[rev-vdW-DF2] Ru(EtCp)2 adsorbed on bare W(110), undissociated, 0.88 molecules/nm² (remark: the same calculation in r2SCAN+rVV10 missed its lab check; partly dissociated, with a bond stretched by over 18%): adsorption energy (negative if bound) = -3.25 eV
[r2SCAN] amorphous InGaZnO4, Zn atom (bonded to 4 O; 3.47 Å from the defect) at an O vacancy (charge +2; the missing O was bonded to 1 In, 1 Ga and 2 Zn; nearest metals Zn at 1.9 Å, Ga at 2.1 Å, Zn at 2.5 Å, In at 3.0 Å and Ga at 3.1 Å) (remark: such values missed their lab check; a learned potential made the glass): quadrupole coupling C_Q of ⁶⁷Zn = -30.5 MHz, field-gradient asymmetry η = 0.79
[HISS] molecular N2 trapped interstitially in an amorphous In/Ga/Zn oxide, In:Ga:Zn = 4:1:1, vs. gas-phase N2, Fermi level set to the CB edge (remark: a learned potential made the glass; not checked against measurements; without dispersion): standard deviation over sites beside voids of the formation energy (charge 0) = 0.34 eV
[r2SCAN with HSE06 band edges] InAl7N8 in Cm, phosphorus dopant on a nitrogen site, alloy with ordered site occupancy, 2a crystallographic site with 4 adjacent aluminum atoms, 1.94 Å away on average (remark: the host's gap may be too narrow): transition level above valence band (+1/0) = 0.99 eV, transition level below conduction band (+1/0) = 3.54 eV
[detailed balance with unit sticking on r2SCAN+rVV10//rev-vdW-DF2] Rh(EtCp)(CO)2 adsorbed on Rh(111) (remark: the same calculation in rev-vdW-DF2 missed its lab check on binding energies; the slab's lower magnetic state isn't used): log10 of the desorption rate constant in s⁻¹ (200 °C) = -22.2, log10 of the desorption rate constant in s⁻¹ (300 °C) = -15.1, log10 of the desorption rate constant in s⁻¹ (400 °C) = -10.1
[r2SCAN+rVV10] acetic acid adsorbed on amorphous Si2N2O with 1.7 NH2, 3.4 OH and 3.4 NH per nm², undissociated, 0.85 molecules/nm² (remark: one small patch, and a learned potential made the glass; the surface is metastable, as it has a lower form): net Bader charge on the adsorbate = -0.05 e, vacuum level shift on adsorption = -0.03 eV
[ωB97M-V/SMD//B3LYP-D4] first intermediate in the aqueous cleavage of the Al-O bond of Al(OH)2(H2O)-OSi(OH)3 (a cluster model of a silicate of Al) by HF2⁻ with NH4⁺, 3 further explicit waters, etchant at 1 mol/L, its parts already together, a path on which the metal first binds the new group; at this point: with the bond whole and a new group other than water on the metal: Al-O Wiberg bond order (bond to the leaving group) = 0.57, intrinsic atomic orbital charge on the central Al = 1.60 e, intrinsic atomic orbital charge on the leaving O = -1.06 e, Al-F Wiberg bond order (new bond) = 0.57
[CCSD(T)//PBE0-D3(BJ)] gas-phase reaction ZrCp(NMe2)3 + H2O → ZrCp(NMe2)2(OH) + HNMe2 (remark: not checked against measurements; the reactants first form a complex; the barrier from the reactants' complex may be much higher): activation enthalpy at 298 K (one step, from separated reactants) = -9.7 kJ/mol
[PBEsol] (32-51) boundary between twin-related grains of WC in the WC crystal structure (remark: not checked against measurements; a lower structure may exist): grain boundary energy = 4.293 J/m²
[LAK + Boltzmann transport with a constant relaxation time] YB2C2 in P4/mbm, r2SCAN-relaxed structure (remark: the same calculation in r2SCAN missed its lab check on Hall coefficients for a constant mean free path): ordinary weak-field Hall coefficient at 295 K (negative if electron-like) (field along a) = -2.34 ×10⁻¹⁰ m³/C, ordinary weak-field Hall coefficient at 295 K (negative if electron-like) (field along c) = -2.87 ×10⁻¹⁰ m³/C, ordinary weak-field Hall coefficient at 295 K (negative if electron-like) (averaged over directions) = -2.52 ×10⁻¹⁰ m³/C
[optB88-vdW//rev-vdW-DF2] surface reaction SiCl2I2* → SiClI2* + Cl* on the Si-terminated IrSi(011) surface (axes b < a < c) (remark: the same calculation in rev-vdW-DF2 missed its lab check; only an estimate, as no saddle converged): activation barrier from the adsorbed reactant = 0.55 eV, energy of the transition state relative to the gas-phase reactant = -0.32 eV
[r2SCAN ΔSCF] m-ZrO2, complex of a gallium dopant on a zirconium site and an oxygen vacancy, charge -1, on the O site with 3 Zr at 2.05 to 2.16 Å, atom: Ga with 3 O at 1.95 to 2.38 Å, part of the defect (remark: such values missed their lab check, which had only other elements): core-level Ga 2p binding-energy shift (relative to Ga on Zr's site at charge -1) = -0.30 eV, initial-state part of the Ga 2p shift (relative to Ga on Zr's site at charge -1) = 0.08 eV, final-state (screening) part of the Ga 2p shift (relative to Ga on Zr's site at charge -1) = -0.38 eV
[transition-state theory on r2SCAN+rVV10] clean Si(001)-(2×1) with one subsurface As atom just below the reaction site, reaction PH3(g) → PH2* + H* (dissociative adsorption) at the two atoms of one dimer (bare Si and bare Si), surface supercell of 2.36 nm² (remark: this method missed its lab check on barriers): log10 of the rate constant of crossing the barrier in s⁻¹ (from the adsorbed state, 1000 °C) = 9.8
[PW6B95-D3(BJ)//ωB97X-D3(BJ)] gas-phase reaction WF6 + B(OH)(OSiH3)2 → W(OB(OSiH3)2)F5 + HF, second reactant: a molecular model of boron's hydroxyl; surface modeled: silica (remark: not checked against measurements): activation enthalpy at 298 K (from separated reactants, singlet path) = 77.3 kJ/mol
[binary-encounter-Bethe (BEB) theory on Hartree-Fock orbitals with an ωB97M-V threshold] gaseous Ga(CH2tBu)Cl2, name: dichloro(neopentyl)gallium (remark: not checked against measurements): total electron-impact ionization cross section at 100 eV = 20.8 Å², total electron-impact ionization cross section at 200 eV = 16.6 Å², total electron-impact ionization cross section at 500 eV = 9.84 Å², total electron-impact ionization cross section at 1000 eV = 6.03 Å²
[r2SCAN+rVV10] individual Zr atom on the (111) surface of Ni (remark: this method missed its lab check on barriers): hopping diffusion barrier in the easiest direction = 0.118 eV
[PBE0-D3(BJ)] gas-phase reaction GaMe2(OiPr) → GaMe2 + OiPr (remark: not checked against measurements): bond dissociation enthalpy at 298 K = 385.0 kJ/mol, reaction entropy at 298 K and 1 bar = 176 J/(mol K)
[r2SCAN] NiAl in Pm-3m, substrate-free layer, 0.4 nm thick, parallel to the (110) plane, 2-monolayer film, J ∥ [1-10], 300 K (remark: not checked against measurements): ballistic conductance per width = 7.34 G₀/nm, ballistic conductance per cross-sectional area = 1.40 ×10¹⁵ S/m², ratio to the bulk's ballistic conductance per area = 1.37, ratio to the bulk's conductivity (at the same constant relaxation time) = 1.39
[r2SCAN] Sn atom occupying an Ta site in amorphous Ta2N, average over sites (remark: not checked against measurements; a learned potential made the glass; only 1 site gave a value; sites were chosen for an easy hop of the host's atom): binding energy to a neighbouring Ta vacancy (positive if they attract) = 0.96 eV, barrier to hop into a neighbouring Ta vacancy = 0.39 eV, activation energy of the vacancy hop relative to Ta's own (barrier difference less binding) = -1.29 eV
[RPBE on r2SCAN geometries] HfN in Fm-3m, Li migration by the vacancy mechanism, on Hf's site, paired with a vacancy of Hf (remark: not checked against measurements): solute-vacancy binding energy (positive if they attract) = -0.01 eV
[PBEsol on rescaled r2SCAN geometries] Mo3Si in Pm-3n, hydrogen at an interstitial site, another low-energy site, H with 1 Si and 3 Mo neighbors, 1.63 Å from the nearest ideal Si lattice position (remark: not checked against measurements): relative energy (above r2SCAN's most stable site, which has H next to 4 Mo; without zero-point energy) = 0.19 eV
[r2SCAN-D4//ωB97X-D3(BJ)] the gas-phase dissociative ionization e⁻ + AlMe(NCO) → AlMe⁺ + NCO + 2 e⁻ (remark: not checked against measurements): thermochemical threshold energy at 0 K = 11.55 eV
[LAK on r2SCAN geometries] In2O3:W (Ia-3, 6.25% of In sites, [W] = 1.9×10²¹ cm⁻³), ordered neutral dopants, site CN = 6 (O neighbors), undoped-host lattice (r2SCAN), site sym. 2, w/o SOC (remark: the same calculation in HSE06 missed its lab check; another form is close in energy, and other methods may prefer it): Fermi level above the valence band edge = 3.668 eV, rise of the absorption edge = 1.769 eV, optical effective mass of the electrons = 0.498 m_e, unscreened plasma energy = 2.30 eV
[transition-state theory on optB88-vdW//r2SCAN+rVV10] methylated amorphous SiO2 (a model of SiOCH), with 2.8 Si-CH3 and 1.4 OH per nm², reaction O-H* + Ru(chd)(CO)3 → O-Ru(CO)3(chd·H)* (Ru(chd)(CO)3 = tricarbonyl(1,3-cyclohexadiene)ruthenium) at a full inhibitor layer of butylphosphonic acid (bound by BuPO3H2 + OH* → PC4H10O3* + H2O; 0.7 per nm²), 1.45 nm² cell, gas at 10 Pa (remark: not checked against measurements; a higher saddle may lie on the way; an unconfirmed saddle; one patch of a glass that a learned potential made; the product can fall back, so it assumes a further step that takes 1 s; the slab may have a lower form; with estimated vibrations): log10 of the net rate per site in s⁻¹, ignoring competing reactions (150 °C) = -34.6, log10 of the net rate per site in s⁻¹, ignoring competing reactions (250 °C) = -31.0, log10 of the net rate per site in s⁻¹, ignoring competing reactions (350 °C) = -28.6